DFT results

compound; space group; system; theory; remark; result
amorphous-phase InGaZnO4; -; "O atom (bonded to 1 In and 3 Zn; 2.84 Å from the defect) at interstitial H (charge -1; as a hydroxyl; nearest metals Zn at 2.5 Å, Ga at 2.7 Å, Zn at 2.7 Å, In at 2.8 Å and Zn at 2.8 Å)"; r2SCAN; "such values missed their lab check; a learned potential made the glass; metals trap two of the electrons, and in HSE06 such forms are almost never as stable as charge +1; includes a lasting rearrangement of the glass"; "nuclear quadrupole coupling constant C_Q of ¹⁷O 1.18 MHz; electric field gradient asymmetry parameter 0.51"
C2H5(ads) → CH3CH(ads) + H(ads) on Si-terminated tetragonal MoSi2(112); -; -; rev-vdW-DF2; not checked against measurements; reaction energy relative to isolated adsorbed species, without coadsorbate interactions 0.41 eV
anatase phase of TiO2; -; epitaxial (100) film at +2% misfit strain, orthorhombic Imma; DD-PBE0 on r2SCAN+rVV10 geometries; not checked against measurements; calculated electronic band gap 3.54 eV
Au; Fm-3m; substitutional Pd on the Au site at the (111) intrinsic stacking fault; RPBE on rescaled r2SCAN geometries (VASP); not checked against measurements; "E_seg at the site nearest the fault plane, negative for binding 0.048 eV; segregation energy at the lowest-energy site near the fault (negative = bound) 0.004 eV"
surface reaction CpH(ads) → Cp(ads) + H(ads) on CoAl(110) with Al/Co termination; -; -; r2SCAN+rVV10//rev-vdW-DF2; "not checked against measurements; the slab's lower magnetic state isn't used"; reaction energy relative to isolated adsorbed species, without coadsorbate interactions -0.09 eV
dissociation of MoO2(NH)Br* into MoO2Br* and NH* on Mo/N-terminated β-Mo2N(001); -; -; harmonic transition-state theory on optB88-vdW//rev-vdW-DF2; the same calculation in rev-vdW-DF2 missed its lab check on barriers; log10 kb (s⁻¹ per site, unit coverages) at 300 °C 4.4
zinc-blende GeSi; F-43m; interstitial N, ordered model, charge -1; HSE06; from a small supercell, whose images affect the defect strongly; "nitrogen–germanium separation for the 2nd to 3rd closest neighbouring germanium atoms 3.19 Å; bond-stretching force constant between nitrogen and each of its 2nd to 3rd closest germanium atoms 0.8 eV/Å²"
amorphous In-Ga oxide (In:Ga = 2:1); -; "In atom (neighbours O at 2.15, 2.21, 2.24, 2.34, 2.35 and 2.57 Å; H at 1.81 Å; nearest metal In at 2.89 Å; 1.81 Å from the defect) at interstitial H (charge -1; as H on metal; nearest metals In at 1.8 Å, In at 2.2 Å, In at 2.5 Å, In at 3.0 Å and In at 3.2 Å)"; r2SCAN ΔSCF; "not checked against measurements; a learned potential made the glass; usually not the lowest form at this charge; includes a lasting rearrangement of the glass; without the cell's charged background, about 0.2 eV higher per unit of positive charge"; In 3d binding energy relative to the average for indium in the defect-free film 0.16 eV
Al segregant at the Ti-terminated Ru(0001)/TiN(111) coincidence interface; -; interfacial solute density of one atom per 1.01 nm², 16:13 surface cells in coincidence at 13.9°, TiN side strained by 0.3% and 0.3%; PBEsol; "the same calculation in r2SCAN missed its lab check; an idealized interface, with no sites tried inside the TiN; the conductor would break within itself first"; ΔW_sep per solute atom (Rice-Wang), solute on the Ru fracture surface, negative for embrittlement -0.78 eV
coincidence interface of Ir(111) with β-Si3N4(0001); -; 25:3 coincidence cell, rotation angle 30°, Si3N4 strained by 3.2% and 3.2%; r2SCAN; "this method missed its lab check; an idealized interface"; Wad 2.36 J m-2
aqueous reaction H3PO4 + [Si(O)(OH)2(OSiH3)]⁻ → [Si(O)(OH)2(OP(O)(OH)2)]⁻ + SiH3(OH); -; 1 M undissociated species in pure water, implicit solvent only; ωB97M-V/C-PCM//B3LYP-D4; checked against only a few measurements; reaction Gibbs energy ΔrG at 25 °C -83.0 kJ mol⁻¹
α-quartz SiO2; P3221; vacancy of O next to interstitial H, charge 0, spin 1/2, about C1 symmetry, nucleus: O with 2 Si at 1.61 to 1.62 Å, 3.36 Å from the atom with the most spin; PBEsol on HSE06 geometries; this charge is never the stable one; "¹⁷O A_iso -13.2 MHz; anisotropic ¹⁷O hyperfine coupling constant b (A∥ = a + 2b) -1.95 MHz; nuclear quadrupole coupling constant of ¹⁷O -5.12 MHz; spin-up minus spin-down electron count in the atom's Voronoi cell 0.029 electrons"
the gas-phase dissociative electron attachment e⁻ + In(SH)2 → In(SH) + SH⁻; -; -; r2SCAN-D4//ωB97X-D3(BJ); not checked against measurements; thermochemical onset at 0 K -0.67 eV
hexagonal CdS; -; W_i; HSE06; "a lower state may be missing; a further charge may be stable; this method missed its lab check"; "highest thermodynamically stable charge state 3 e; lowest stable charge state q 0.00 e"
amorphous In-Zn oxide (In:Zn = 1:1); -; "O atom (bonded to 2 In and 2 Zn; 3.37 Å from the defect) at an O vacancy (charge 0; the missing O was bonded to 2 In and 1 Zn; nearest metals In at 1.7 Å, Zn at 1.7 Å, In at 1.8 Å, Zn at 3.4 Å and Zn at 3.5 Å)"; HSE06 on r2SCAN geometries; "such values missed their lab check; a learned potential made the glass"; nuclear quadrupole coupling constant C_Q of ¹⁷O 1.79 MHz
a-In–Ga–Zn–O with cation ratio In:Ga:Zn = 1:3:2; -; Ga atom (bonded to 4 O at 1.79 to 1.86 Å) (the lower in coupling of 2 such), defect-free, melt-quenched sample 1; LAK on r2SCAN geometries; "such values missed their lab check; a learned potential made the glass"; ⁷¹Ga NMR quadrupolar coupling parameter C_Q -17.9 MHz
a shorted capacitor of tetragonal (P4mm) BaTiO3 (001) between Pt(001) electrodes; -; 17 cation planes thick, ending in TiO2, fcc Pt strained to fit the film, abrupt single-domain model; PBEsol on r2SCAN+rVV10 geometries; "not checked against measurements; carriers spilled into the film in r2SCAN+rVV10, so barriers and fields reflect a pinned band edge, not the interface"; out-of-plane internal field E_int in the film (positive if parallel to the polarization) -1.6 MV/cm
(10-10) slab in vacuum with 6 cation layers cleaved from bulk wurtzite ZnO (space group P6_3mc); -; (2×1) surface cell of 34 Å², 3 HF adsorbed per side; r2SCAN+rVV10; not checked against measurements; "average Bader charge on the cations of cation plane 1, counting inwards from the surface (mean of the two sides) 1.34 e; average Bader charge on the cations of cation plane 2, counting inwards from the surface (mean of the two sides) 1.27 e; average Bader charge on the cations of cation plane 3, counting inwards from the surface (mean of the two sides) 1.27 e"
LaNiSi2; Cmcm; r²SCAN meta-GGA geometry, axes labelled b, a, c from longest to shortest; PBEsol + Boltzmann transport with a constant mean free path; "the same calculation in r2SCAN missed its lab check; so anisotropic that a polycrystal's value can lie far from the mean"; "weak-field ordinary Hall coefficient at 295 K with the magnetic field along the a axis 3.16 ×10⁻¹⁰ m³/C; ordinary Hall coefficient R0 at 295 K in a weak field parallel to b (negative for electron-like carriers) 0.081 ×10⁻¹⁰ m³/C; low-field ordinary Hall coeff. (295 K, B ∥ c, n-type negative) 2.52 ×10⁻¹⁰ m³/C; directional mean of the ordinary Hall coefficient for ωcτ ≪ 1 at 295 K (RH < 0 for electrons) 1.92 ×10⁻¹⁰ m³/C"
a-In–Ga–Zn–O with cation ratio In:Ga:Zn = 3:1:2; -; "O atom (neighbours Zn at 1.92 Å (which has 4 O), Zn at 2.07 Å (5 O), In at 2.15 Å (5 O), In at 2.24 Å (6 O); 2.36 Å from the defect) with the most spin in its sphere at interstitial H (charge 0; as H on metal; nearest metals Zn at 1.7 Å, In at 1.9 Å, In at 2.8 Å, Zn at 2.9 Å and Zn at 3.0 Å)"; HSE06 on r2SCAN geometries; "a learned potential made the glass; the structure isn't a minimum in HSE06; this form is never the stable one in HSE06"; "atomic s spin population ρs in the PAW sphere 0.004 electrons; spin-up minus spin-down p occupancy of the atom's PAW sphere 0.190 electrons"
Si28B6P4O75 model of BPSG with three B and two P for every 14 Si; -; reaction P-O + H2 → P-H + H-O of one molecule with one P-O bond, one representative bond, r = 1.56 Å, attacked atom P (neighbors O ×4), leaving atom O (neighbors P ×1, Si ×1, bond angle 143°); PBE0-D3(BJ) on r2SCAN+rVV10 geometries; "not checked against measurements; the glass is a bond-switching model"; energy of the molecular precursor state relative to the gas-phase molecule plus the empty glass 0.26 eV
near-interface O vacancy with incorporated NH in model 2 of the a-SiO2/a-InGaZnO4 stack; -; 5.7 Å deep in a-SiO2, measured from interface 2; HSE06; "one site in one model; not checked against measurements"; "binding energy with respect to a gas-phase NH radical, positive when bound, with charge q = 0 before and after 7.02 eV; BE w.r.t. free NH radical (EF at amorphous InGaZnO4 VB maximum, positive = bound) 1.87 eV; Eb(NH) (free-radical reference, EF at mid-gap of a-InGaZnO4, positive if bound) 4.50 eV; energy needed to detach the bound NH as a free radical when the Fermi level lies at the conduction band minimum (CBM) of amorphous InGaZnO4 7.02 eV"
heavily phosphorus-doped Si3Ge (P-4m2, doping concentration 7.5 × 10²⁰ cm⁻³, 2.08% of the Si sublattice); -; ordered alloy, periodic array of neutral dopants, site beside 4 Si, at the undoped r2SCAN lattice, site symmetry -42m, no spin-orbit coupling; r2SCAN; "not checked against measurements; another form is close in energy, and other methods may prefer it"; "penetration of the Fermi level into the rigid conduction band of the undoped host filled with as many electrons 0.403 eV; rigid-band density of states at the Fermi level of the undoped host at the same electron concentration 4.2e+21 per eV per cm³"
TaC; Fm-3m; Ge_i; RPBE on r2SCAN geometries; "not checked against measurements; it pushes an atom of C off its site"; solution energy of Ge relative to bulk Ge 8.91 eV